Calculated properties

At the PBEsol level, platinum at the nickel position (6-fold site) in Ni2AuSe3 (space group P-3m1) (site fraction 1/12) shows an energy of substitution of -0.04 eV.
At the PBEsol level, strontium at the potassium position in K2Sc2As2O (space group I4/mmm) (site fraction 1/10) shows an energy of substitution of -1.27 eV.
At the r²SCAN+SOC level, lutetium at the lanthanum position in CaLaPdCu (space group F-43m) (site fraction 1/8) (remark: doubtful) shows an energy of substitution of -0.05 eV.
According to PBEsol, gold at the copper position in chalcostibite CuSbS2 (site fraction 1/8) has an energy of substitution of 0.96 eV.
At the PET-OMat-S (machine-learned potential) level, bismuth at the indium position (4-fold site) in TlSe-type InTe (site fraction 1/16) shows an energy of substitution of 0.81 eV.
At the PET-OMat-S (machine-learned potential) level, silver at the zirconium position in Ruddlesden-Popper Ba2ZrO4 (space group I4/mmm) (site fraction 1/5) shows an energy of substitution of 11.23 eV.
According to r2SCAN, phosphorus at the oxygen position (site 7 of 8) in Ca2Ru3O8 (space group P1) (site fraction 1/16) has an energy of substitution of 3.09 eV.
According to r²SCAN-L, bismuth at the magnesium position in AlB2-type MgB2 (site fraction 1/8) has an energy of substitution of 4.02 eV.